At the r2SCAN+rVV10 level, MgAl2Te4 [P-42m] shows a shear modulus of 17 GPa and a Young's modulus of 45 GPa.
According to r2SCAN meta-GGA, RbTaTeO6 [Imma] has a shear modulus of 94 GPa and a Young's modulus of 226 GPa.
At the r2SCAN+rVV10 level, InGeSe [R-3m] shows a shear modulus of 20 GPa and a Young's modulus of 51 GPa.
At the r2SCAN meta-GGA level, LaInN2 [I-42d] shows a shear modulus of 22 GPa and a Young's modulus of 61 GPa.
According to r2SCAN meta-GGA, K3Mo4O12 [Im-3m] has a shear modulus of 134 GPa and a Young's modulus of 332 GPa.
According to r2SCAN meta-GGA, V2S5 (vanadium(V) sulfide) [Fdd2] has a shear modulus of 3 GPa and a Young's modulus of 9 GPa.
According to r2SCAN meta-GGA, PaOs2 [C2221] has a shear modulus of 40 GPa and a Young's modulus of 113 GPa.
According to r2SCAN meta-GGA, Si2B3O6N [R32] has a shear modulus of 27 GPa and a Young's modulus of 64 GPa.
According to r2SCAN+U, Bi2MnO4 [P21/c] has a shear modulus of 19 GPa and a Young's modulus of 48 GPa.
At the r2SCAN meta-GGA level, Na2AgAl4Ge2 [I4/mmm] shows a shear modulus of 31 GPa and a Young's modulus of 77 GPa.
According to r2SCAN+rVV10, Ba2Sn [Fm-3m] has a shear modulus of 11 GPa and a Young's modulus of 27 GPa.
At the r2SCAN meta-GGA level, PtSn4 [Ccce] shows a shear modulus of 36 GPa and a Young's modulus of 92 GPa.
At the r2SCAN meta-GGA level, Bi2OSe2 [P4/nmm] shows a shear modulus of 21 GPa and a Young's modulus of 56 GPa.
According to r2SCAN+rVV10, LiZr2RhIrCuSn2 [P3m1] has a shear modulus of 48 GPa and a Young's modulus of 128 GPa.
At the r2SCAN meta-GGA level, MgSc3CrZr3N8 [Pmmm] shows a shear modulus of 172 GPa and a Young's modulus of 414 GPa.
According to r2SCAN meta-GGA, Pd6PH2 [P4/mmm] has a shear modulus of 51 GPa and a Young's modulus of 138 GPa.
According to r2SCAN meta-GGA, NiPdCu6Be [I4mm] has a shear modulus of 61 GPa and a Young's modulus of 165 GPa.
At the DFT (PBEsol) level, W2Mo5Tc4RuAl2 [P4/mmm] shows a shear modulus of 127 GPa and a Young's modulus of 329 GPa.
At the r2SCAN+rVV10 level, SnSb2 [P-3m1] shows a shear modulus of 30 GPa and a Young's modulus of 77 GPa.
At the r2SCAN+rVV10 level, Ti(SeO3)2 [Pa-3] shows a shear modulus of 30 GPa and a Young's modulus of 71 GPa.
According to r2SCAN+rVV10, TlSn2Br5 [Pna21] has a shear modulus of 7 GPa and a Young's modulus of 19 GPa.
At the r2SCAN meta-GGA level, Ba4TiTa3O12 [P4/mmm] shows a shear modulus of 104 GPa and a Young's modulus of 261 GPa.
According to r2SCAN meta-GGA, La4InO3 [P63/mmc] has a shear modulus of 40 GPa and a Young's modulus of 104 GPa.
According to DFT (PBEsol), ZrNb2W [Fm-3m] has a shear modulus of 42 GPa and a Young's modulus of 116 GPa.